Simulation summary

At the vdW-DF2 level, HfPt2S2Se4 (P3m1) shows an E_form of -0.76 eV/atom.